DFT results

TPSS run on Cd₄S₃SnTe₂ [#107], keeping the Pb₄SnS₃Te₂ lattice finished: DOS within ~0.2 eV of E_F = 0.206 states/eV per atom
WC run on NbO₆Pb₂Zr [#225] finished: DOS within ~0.2 eV of E_F = 0.395 states/eV per atom
DFT-PBEsol run on cobalt monoselenide [#194], +1.5% uniaxial deformation along [0001] finished: DOS within ~0.2 eV of E_F = 0.936 states/eV per atom, energy relative to the unstrained structure = 1.733 meV/atom, uniaxial stress σ (positive in tension) = 2.690 GPa
DFT-PBEsol run on AgCs₂F₆Rb [#225] finished: DOS within ~0.2 eV of E_F = 0.971 states/eV per atom
DFT-PBE run on Pt3NiGeSi3 [Pm], -1% uniaxial strain along [100] finished: DOS within ~0.2 eV of E_F = 0.282 states/eV per atom
DFT-r2SCAN run on C₄MoZr₃ [#12] finished: DOS within ~0.2 eV of E_F = 0.347 states/eV per atom
DFT-PBEsol run on AuAlGe2O6 [Pmm2], at 5 GPa finished: DOS within ~0.2 eV of E_F = 0.128 states/eV per atom
rVV10 run on HfZrSe2Te2 [P2/m], -1.2% uniaxial strain along [001] finished: DOS within ~0.2 eV of E_F = 0.171 states/eV per atom, energy relative to the unstrained structure = 1.030 meV/atom, uniaxial stress σ (positive in tension) = -0.939 GPa